| Crystal | Case | Theory | Remark | Quadrupole coupling C_Q of ⁷¹Ga [MHz] |
|---|---|---|---|---|
| amorphous Ga2O3 | Ga atom (bonded to 4 O at 1.85 to 1.88 Å) (the higher in coupling of 2 such), defect-free, quenched sample 4 | HSE06 on r2SCAN geometries | such values missed their lab check; a learned potential made the glass | 36.0 |
| amorphous InGaZnO4 | Ga atom (bonded to 5 O; 3.44 Å from the defect) at interstitial H (charge -1; as a hydroxyl; nearest metals Zn at 2.6 Å, Zn at 2.7 Å, In at 2.7 Å, In at 2.9 Å and Zn at 3.4 Å) | HSE06 on r2SCAN geometries | such values missed their lab check; a learned potential made the glass; it may ionize in a larger cell; metals trap two of the electrons, and in HSE06 such forms are almost never as stable as charge +1 | 19.1 |
| amorphous In-Ga-Zn oxide (In:Ga:Zn = 1:3:2) | Ga atom (bonded to 4 O; 2.73 Å from the defect) at interstitial H (charge -1; as a hydroxyl; nearest metals Zn at 2.6 Å, Ga at 2.6 Å, Ga at 2.7 Å, In at 3.3 Å and In at 3.3 Å) | HSE06 on r2SCAN geometries | such values missed their lab check; a learned potential made the glass; metals trap two of the electrons, and in HSE06 such forms are almost never as stable as charge +1; the sign means little, as η is near 1 | 19.0 |
| amorphous mixed oxide of indium, gallium and zinc in the atomic proportions 1:4:1 | Ga atom (bonded to 4 O at 1.82 to 1.93 Å), defect-free, quenched sample 2 | LAK on r2SCAN geometries | such values missed their lab check; a learned potential made the glass; the sign means little, as η is near 1 | -22.6 |
| amorphous In-Ga-Zn oxide (In:Ga:Zn = 1:3:6) | Ga atom (bonded to 4 O; 3.57 Å from the defect) at interstitial H (charge +1; as a hydroxyl; nearest metals Zn at 2.4 Å, Ga at 2.5 Å, Zn at 2.6 Å, Zn at 2.8 Å and Zn at 2.9 Å) | HSE06 on r2SCAN geometries | such values missed their lab check; a learned potential made the glass | 20.2 |
| amorphous In-Ga-Zn oxide (In:Ga:Zn = 1:2:1) | Ga atom (bonded to 5 O at 1.89 to 2.12 Å), defect-free, quenched sample 1 | r2SCAN with semicore states | such values missed their lab check; a learned potential made the glass | -20.1 |